DFT results

r2SCAN on r2SCAN+rVV10 geometries predicts that the adsorbed product of the step O-H* + O-WF5* → (O)2WF4* + HF (earlier: WF6 binds at O-H and loses F as HF) on SiO2 (amorphous, 4.1 surface OH per nm²) (adsorbed at a surface density of 0.69 × 10¹⁴ per cm²) (remark: one small patch, and a learned potential made the glass; the surface is metastable, as it has a lower form; the product may have lower forms) has a change in the vacuum energy level from the adsorbate-free to the adsorbate-covered surface of 0.21 eV.
rev-vdW-DF2 with spin-orbit coupling predicts that a 5-layer stack of WSe2 in AbA CaC AbA BaB AcA stacking (atomic planes listed from the bottom, A/B/C for anions and a/b/c for cations) (remark: not checked against measurements) has a difference in mean electrostatic potential at the atomic sites (layer 2 minus layer 1, counted from the bottom) of 59.6 mV, a difference in mean electrostatic potential at the atomic sites (layer 3 minus layer 2, counted from the bottom) of -50.5 mV, a difference in mean electrostatic potential at the atomic sites (layer 4 minus layer 3, counted from the bottom) of -1.9 mV and a difference in mean electrostatic potential at the atomic sites (layer 5 minus layer 4, counted from the bottom) of -60.0 mV.
HSE06 gives the point defect W_Dy in C-type Dy2O3 (8a site, CN = 6 (O), d_avg = 2.28 Å) a max. stable charge state q of 3 e and a lower limit of the stable charge states of 0.00 e.
B2GP-PLYP-D3(BJ)//ωB97X-D3(BJ) predicts that the gas-phase dissociative electron attachment e⁻ + Zn(acac) → Zn + acac⁻ (acac: acetylacetonato) (remark: not checked against measurements) has a reaction threshold energy from thermochemistry at 0 K of -0.99 eV.
HSE06 predicts that interstitial O in a stack of amorphous HfO2 and amorphous SiO2 between TiN(001) electrodes with 1.7 more O per nm² (10.5 Å from the electrode's outer plane at interface 1 (with the amorphous HfO2) and 1.7 Å from the boundary between the oxides, in the amorphous HfO2, 8.6×10¹³ per cm²) (remark: one site in one model; the defect moves or rebonds away from this site) has an electrons donated by the defect to the electrode (Bader) of -0.96, a shortest bond length of the O atom, to Hf of 1.93 angstrom and a qB(O), the net Bader charge of -1.32 e.
rev-vdW-DF2 gives a 5-layer stack of BN in Ab Ca Ab Bc Cb stacking (atomic planes listed from the bottom, A/B/C for anions and a/b/c for cations) (remark: not checked against measurements) an absolute VBM position (referenced to the vacuum above) of -5.806 eV and a conduction band minimum relative to the top vacuum level of -1.746 eV.
HSE06 (relaxed in HSE06) gives the nitrogen-on-oxygen substitutional defect in InGaZnO4 (amorphous) (on a threefold-coordinated O site with Ga (1.85, 1.86 Å) and Zn (2.11 Å) neighbors in the pristine host) (remark: a learned potential made the glass; not checked against measurements, and a related check on crystals missed; one site in one model) an O vacancy filling energy relative to ½N2 (q = 0 empty, q = -1 filled, EF at the CBM, negative if exothermic) of 0.25 eV and an O vacancy filling energy relative to ½N2 (q = +2 empty, q = -1 filled, EF at the CBM, negative if exothermic) of 0.00 eV.
binary-encounter-Bethe (BEB) theory on Hartree-Fock orbitals with an ωB97M-V threshold gives gaseous Fe(CO)4(NCMe) (name: (acetonitrile)tetracarbonyliron) (remark: not checked against measurements; its ionization threshold is unsure; Hartree-Fock's electronic state may differ from DFT's) a total electron impact ionisation cross-section at 50 eV of 16.6 Å², a total electron impact ionisation cross-section at 70 eV of 18.8 Å², a total electron impact ionisation cross-section at 100 eV of 19.5 Å², a total electron impact ionisation cross-section at 200 eV of 17.0 Å², a total electron impact ionisation cross-section at 500 eV of 10.8 Å² and a total electron impact ionisation cross-section at 1000 eV of 6.81 Å².
r2SCAN predicts that the Ni vacancy on Si-terminated MnP-type NiSi(011) (ideal cut, lowest-energy termination) (remark: not checked against measurements; a lower path may exist) has an attempt frequency ν0 (Vineyard) along [100] of 110 THz and a magnitude of the imaginary mode frequency at the saddle point for the hop along [100] of 2.6 THz.
HSE06 (relaxed in HSE06) gives the F_O defect in a-In-Ga-O (In/Ga = 1/1) (on a threefold-coordinated O site with Ga (1.88, 1.90 Å) and In (2.18 Å) neighbors in the pristine host) (remark: a learned potential made the glass; not checked against measurements; one site in one model; may include the glass's own relaxation) a (+1/-1) CTL below the CBM of -0.62 eV.
r2SCAN+rVV10 gives one Xe atom in hydrogenated amorphous silicon-carbon alloy (a-SiC:H) with 42 at.% H (model composition Si40C44H60) (at one supercell's bottleneck, with a closest Xe–H contact of 2.15 Å and its centre 1.59 Å from the nearest atom of the empty host) (remark: the glass is a bond-switching model) a site-to-site jump distance across the barrier of 5.1 angstrom, a largest net host-atom displacement for the hop across the barrier of 1.0 angstrom, a barrier height of that single hop above the higher of its two minima, at coarser numerical settings of 0.90 eV and a hopping barrier for that one jump from its deeper minimum, using coarser settings of 1.74 eV.
rev-vdW-DF2 predicts that CH3CH adsorbed on Al/Co-terminated CoAl(110) has a d_min(C–Co), adsorbate C to surface Co of 1.84 angstrom, a d_min(C–Al), adsorbate C to surface Al of 2.48 angstrom, a d_min(H–Co), adsorbate H to surface Co of 1.55 angstrom, a longest intra-adsorbate C-H bond length of 1.30 angstrom and an intramolecular C–C bond length of the adsorbed species of 1.51 angstrom.
r2SCAN on r2SCAN+rVV10 geometries predicts that an O atom (bonded to H and C) of intact adsorbed acetic acid on bare (111)-oriented copper surface (adsorbed at a surface density of 1.14 × 10¹⁴ per cm²) has a Bader charge on O in the ground state of -1.23 e, a q_Bader(O) with the core hole (hole charge included) of -0.80 e and a screening electrons gained by the adsorbate with the core hole (Bader count, which overstates charge transfer) of 0.60.
DD-r2SCAN predicts that Ni on Si's site in 3C-SiC (F-43m) (in its lowest form at each charge) (remark: not checked against measurements) has a relaxation volume in charge state -1 with the Fermi level at the valence band maximum of 3.1 Å³, a ΔV_rel (q = -1, EF = EC) of 3.4 Å³, a biaxial strain coefficient of the formation energy ((001) plane, tensile strain positive) in charge state -1, Fermi energy at the valence-band maximum of -61 meV/% and a first derivative of the defect formation energy with respect to tensile strain, [110] uniaxial stress, q = -1, Fermi level pinned at the top of the valence band of -32 meV/%.
r2SCAN predicts that near-interface V_N, Si3N4 on the polar faces of Al0.25Ga0.75N (Al0.25Ga0.75N(000-1)/a-Si3N4, N face, interface 2, 1.8 Å into a-Si3N4, site coordinated by 3 Si) (remark: one site in one model; a metastable level in HSE06; the carrier is trapped on other atoms nearby; the same calculation in HSE06 missed its lab check) has a thermodynamic charge-state transition energy (0/-1) from the valence band top of Al0.25Ga0.75N of 1.32 eV.
ωB97M-V/SMD//B3LYP-D4 gives the aqueous cleavage of the Si-Si bond of Si(AsH2)(SiH3)(OH)-SiH3 (a cluster model of silicon with arsenic) by HF2⁻ (microsolvated by 3 extra waters, 1 mol/L etchant, associative route) (remark: this method missed its lab check) a reactant-complex free energy at 25 °C, referenced to the free reactants of 19.1 kJ mol⁻¹, a free energy of the Si–F bond-forming transition state TS1 relative to the isolated reactants at 25 °C of 52.3 kJ mol⁻¹, a Gibbs free energy of the first intermediate (adduct) relative to the separated reactants at 25 °C of 31.8 kJ mol⁻¹, a free energy of the Si–Si cleavage transition state TS2 at 25 °C relative to the reactants at infinite separation of 71.6 kJ mol⁻¹, a ΔG(separated reactants → Int2) at 25 °C, with the bond cleaved and a new substituent on the central atom of 58.4 kJ mol⁻¹ and a Gibbs free energy of the product complex relative to the separated reactants at 25 °C of -99.0 kJ mol⁻¹.